Computed values

| compound | space group | functional | remark | net magnetic moment [μB per atom] |
|---|---|---|---|---|
| CaPdZn | Pnma | DFT-r2SCAN | - | 0.00 |
| SrLa4Si3O13 | P63 | DFT-r2SCAN | - | 0.00 |
| ScZr₂Si₂ | #127 | DFT-r2SCAN | the magnetic order is undecided | 0.16 |
| LaAgTiO₄ | #129 | DFT-HSE06 | - | 0.00 |
| Mo2As2O9 | Pbcn | r2SCANh | - | 0.00 |
| LiCdBO₃ | #2 | DFT-r2SCAN | - | 0.00 |
| Fe3B2 | P4/mbm | DFT-r2SCAN | - | 1.44 |
| ScCoB₄ | #55 | DFT-r2SCAN | - | 0.00 |
| NaZnAl | Pnma | DFT-r2SCAN | - | 0.00 |
| PrAgAs2 | Pnma | DFT-r2SCAN | 4f moments left out | 0.00 |
| CoGe2 | Cmce | DFT-PBEsol | - | 0.00 |
| SiTe | #166 | optB86b-vdW | - | 0.00 |
| Sr₄V₄O₁₁ | #65 | DFT-r2SCAN | - | 0.00 |
| Cs3NbO4 | Imm2 | DFT-HSE06 | - | 0.00 |
| YScS₂ | #166 | DFT-PBEsol | - | 0.00 |
| InSb₄Se₇ | #164 | r2SCAN+rVV10 | - | 0.00 |
| quadruple perovskite SrCu₃Ti₄O₁₂ | - | r2SCAN+U | - | 0.00 |
| Lu₂C | #166 | vdW-DF-cx | - | 0.00 |
| Y₂Fe₁₂Co₅ | #166 | DFT-r2SCAN | - | 2.09 |
| Tm3Ru | Pnma | DFT-r2SCAN | 4f moments left out | 0.00 |
| hexagonal Li₂O₂ | - | DFT-HSE06 | - | 0.00 |
| Rb₂GeS₃ | #12 | DFT-r2SCAN | - | 0.00 |
| RaSb₂O₆ | #63 | DFT-r2SCAN | - | 0.00 |
| Pt2Mo-type MoNi₂ | - | DFT-r2SCAN | - | 0.00 |
| TaV₂C | #129 | DFT-PBEsol | - | 0.00 |
| SrHg₂Se₂S | #36 | r2SCAN+rVV10 | - | 0.00 |
| Cr₃N₂ | #167 | DFT-r2SCAN | the magnetic order is undecided | 0.42 |
| La5Se7 | C2/m | DFT-r2SCAN | - | 0.00 |
| Ta₂Mo | #129 | DFT-r2SCAN | - | 0.00 |
| Ac₄Ir₂Cl | #166 | r2SCAN+D4 | - | 0.00 |
| Ba4GaO | Cmcm | DFT-r2SCAN | the magnetic order is undecided | 0.04 |
| CsMnH₃ | #194 | DFT-r2SCAN | - | 0.00 |